First-principles data

## Be₂Zn₃S₅ (space group Cm, monoclinic)
r²SCAN results
compression modulus: 85 GPa